DFT results

Calculations on InPt5 (C2/m) with TPSS yield a density of states within about 0.4 eV of the Fermi level of 0.903 states/eV per atom.

With DFT (r2SCAN), we obtain for HgAu2GeTe4 (I-42m) (-0.5% uniaxial strain along [100]) a calculated band gap of 0.00 eV.

Calculations on Ti8PbGe3 (Imm2) (at 5 GPa) with TM yield a density of states within about 0.4 eV of the Fermi level of 0.775 states/eV per atom.

Calculations on BaSrCa2Sb2O (I4mm) (-3.6% biaxial strain in the (001) plane) with rSCAN yield a calculated smallest direct gap of 0.795 eV.

With DFT (PBEsol), we obtain for SnSi7 (Pmm2) (remark: doubtful: two programs disagree under PBEsol) a mean lattice thermal conductivity at 300 K of 35.15 W/(m K) and a mean lattice thermal conductivity at 300 K with a single isotope of each element of 37.70 W/(m K).

With SevenNet-l3i5 (machine-learned potential), we obtain for Ca4N2ClI (R-3m) (-2.4% biaxial strain in the (11-20) plane) a volume of 20.6 Å³ per atom.

Calculations on GaIn3Sb4 (P-4m2) with PET-OMAD-S (machine-learned potential) yield a lowest optical phonon at the zone centre (negative if imaginary) of 38.51 cm⁻¹.

With hybrid DFT (HSE06), we obtain for Sr2GaTaO6 (C2/m) a calculated band gap of 5.68 eV.

Calculations on GaMg3La4 (R-3m) with WC yield a density of states within about 0.2 eV of the Fermi level of 1.088 states/eV per atom.

Calculations on V2Rb2Br3Cl3 (Pm) with DFT (r2SCAN) (remark: not the ground state; doubtful: two programs disagree under PBEsol) yield a mean distance from Cl to its 2 nearest neighbours of 2.484 Å.

Calculations on CdBeSeTe (Pmm2) with SG4 yield a volume of 24.7 Å³ per atom.

With hybrid DFT (HSE06), we obtain for Ni2Y2Mg (Immm) (at 1.5 GPa) a density of states within about 0.2 eV of the Fermi level of 0.548 states/eV per atom.